DFT results

With rev-vdW-DF2, we obtain for RhCl3 on the Al/Rh-terminated (110) surface of RhAl at an initial C2H5 coverage of 4.9 nm⁻² (in-plane cell area 1.01 nm²) (remark: this method missed its lab check on clean surfaces; an adsorbed state may be short-lived; it may split as it lands) a change in adsorption energy from the clean surface (positive if weaker) of 1.28 eV.
With rev-vdW-DF2, we obtain for Rh(MeCp)(chd) adsorbed on Rh(111) precovered with 5.7 NH per nm² (1.57 nm² cell, chd: 1,3-cyclohexadiene) (remark: this method missed its lab check on clean surfaces; it binds differently on the clean surface) a change in adsorption energy from the clean surface (positive if weaker) of 0.51 eV.
With RPBE//rev-vdW-DF2, we obtain for adsorbed RuCl4 on Ru(0001) with preadsorbed CH3 at 5.9 per nm² (in-plane cell area 1.02 nm²) (remark: the same calculation in rev-vdW-DF2 missed its lab check on clean surfaces; it may split as it lands) a change in adsorption energy from the clean surface (positive if weaker) of 2.00 eV.
With rev-vdW-DF2, we obtain for CH3CH2I adsorbed on ethylbenzene-precovered Mo(110) (1.7 PhEt/nm²) (1.75 nm² cell, PhEt: ethylbenzene) (remark: this method missed its lab check on clean surfaces; the search may have missed a lower arrangement of the layer; the clean surface's cell may differ in width) a change in adsorption energy from the clean surface (positive if weaker) of 0.12 eV.
Calculations on OH(ad) on an Ir(111) slab preloaded with 1.9 acac ligands per nm² (1.61 nm² cell, acac: acetylacetonate) with rev-vdW-DF2 (remark: this method missed its lab check on clean surfaces; the clean surface's cell may differ in width) yield a change in adsorption energy from the clean surface (positive if weaker) of -0.18 eV.
Calculations on SiH3Cl adsorbed on the Si-terminated Mo3Si(110) surface pre-covered by 5.9 I nm⁻² (in-plane cell area 1.35 nm²) with rev-vdW-DF2 (remark: this method missed its lab check on clean surfaces; it binds differently on the clean surface) yield a change in adsorption energy from the clean surface (positive if weaker) of 1.35 eV.